Calculated properties

| formula | space group | system | method | remark | result | experiment |
|---|---|---|---|---|---|---|
| IrCo2Ga | F-43m | Mn substituting for Co (next to 4 Co and 4 Ir), 6.25% Mn | DFT (PBEsol) | - | electronic density of states near the Fermi level (within about 0.4 eV) 1.019 states/eV per atom; spin polarization near the Fermi level -56.10 %; total spin magnetic moment of the cell 27.62 Bohr magnetons; largest local magnetic moment (spin contribution) 3.111 Bohr magnetons | - |
| Au3InBiSb | Amm2 | - | GAM | - | calculated bandgap 0.00 eV | - |
| orthorhombic BiPO₄ | Cmcm | (100)-oriented surface, thickness t = 7.0 Å | r2SCAN+D3(BJ)-ATM | - | CBM depth below vacuum 1.92 eV | - |
| monoclinic gallium sulfide GaS | Cm | - | PET-MAD-S 1.6+D3(BJ) (machine-learned potential) | - | G_H 21.21 GPa; VRH Young's modulus 53.45 GPa; Poisson's ratio (Hill) 0.260 | - |
| rhombohedral LaSAt | R-3m | Cl_S, 1 out of 8 | HSE06+D3(BJ) | - | calculated largest E_g near the Fermi energy 2.673 eV; calculated E_gap (HOMO-LUMO) 0.535 eV; total spin magnetic moment of the cell 1 Bohr magnetons; largest local magnetic moment (spin contribution) 0.074 Bohr magnetons | - |
| AlInCu | Ima2 | - | DFT (PBEsol) | doubtful: two programs disagree under PBEsol | index of refraction n for 589 nm light 2.591 | - |
| USbS | P4/nmm | (100) surface, 10.0 Å film | DFT-LDA | - | net spin moment 0.78 Bohr magnetons per atom | - |
| YAgSe2 | P-3m1 | (11-20) surface, 8.0 Å film | mBEEF | doubtful: it includes the strain energy of another functional's geometry | E_surf 0.45 J/m^2 | - |
| orthorhombic Ta-Nb-W compound TaNbW₁₄ | Cmmm | neutral Ta_W (site 4 of 6), 32-atom host supercell | r2SCAN+SOC | - | electronic density of states near the Fermi level (within about 0.4 eV) 0.348 states/eV per atom | - |
| FeB-type ZrGe | - | (001)-oriented surface, thickness t = 13.4 Å | TASK | - | calculated bandgap 0.00 eV | bulk ZrGe (Pnma): band gap = 0 eV (metallic, no gap) |
| orthorhombic thorium chromium sulfide ThCrS₃ | Pnma | (100)-oriented surface, thickness t = 7.1 Å | HSE06 hybrid DFT | not the ground state | largest local magnetic moment (spin contribution) 3.395 Bohr magnetons | - |
| La3Cr2N6 | I4/mmm | (101) surface, 11.2 Å film | HSE06 hybrid DFT | doubtful: it includes the strain energy of another functional's geometry | E_surf 0.80 J/m^2 | - |
| rhombohedral Li₅HF₄ | R-3m | S_F (site 1 of 2), 1 out of 16 | AM05 | - | total spin magnetic moment of the cell 1 Bohr magnetons; largest local magnetic moment (spin contribution) 0.542 Bohr magnetons | - |
| tetragonal manganese palladium sulfide MnPd₅S | P4/mmm | - | HSE06 hybrid DFT | - | largest local magnetic moment (spin contribution) 4.428 Bohr magnetons | - |
| CaMgInZn4 | I-4m2 | - | r2SCAN meta-GGA | - | crystal density 5.472 g/cm³; average nearest-neighbour interatomic distance 2.707 angstrom; mean Mg–neighbor distance (10 nearest neighbors) 2.867 angstrom; mean In–neighbor distance (10 nearest neighbors) 2.867 angstrom | - |
| cubic beryllium mercury telluride Be₃HgTe₄ | P-43m | - | HSE06 hybrid DFT | - | K_0 55 GPa | - |
| tetragonal zirconium niobium nitride ZrNb₂N | P4/nmm | (100)-oriented surface, thickness t = 6.6 Å | MS0 | doubtful: it includes the strain energy of another functional's geometry | E_surf 2.48 J/m^2 | - |
| monoclinic IrPTe | P2₁/c | Sb_P, 1 out of 8 | r2SCAN meta-GGA | - | substitution energy 0.98 eV | - |
| tetragonal Ca-Ag-Al compound Ca₂AgAl₇ | P-4m2 | Li_Ag, 1 out of 4 | r2SCAN meta-GGA | - | electronic density of states near the Fermi level (within about 0.4 eV) 0.241 states/eV per atom | - |
| triclinic Cs₃KH₄S₂Se₂ | P1 | - | MS-B86bl | - | electron effective mass m* 0.45 m_0 | - |
| orthorhombic RbAu₂AsS₄ | I222 | (001)-oriented surface, thickness t = 8.6 Å | HISS | - | calculated smallest direct gap 3.305 eV | - |
| monoclinic yttrium copper phosphide YCu₃P₂ | C2/m | (001)-oriented surface, thickness t = 6.3 Å | DFT (PBEsol) | - | average nearest-neighbour interatomic distance 2.415 angstrom; film thickness measured between the outermost atomic centers 4.822 angstrom; closest atom–atom distance 2.327 angstrom | - |
| A15 Ta₃Au | - | Ge_Au, 1 out of 8 | DFT (PBEsol) | - | electronic density of states near the Fermi level (within about 0.4 eV) 1.035 states/eV per atom | - |
| Zr₄CSb₂As | - | (11-20) slab, slab thickness of about 7 Å | r2SCAN meta-GGA | - | electronic density of states near the Fermi level (within about 0.2 eV) 0.580 states/eV per atom | - |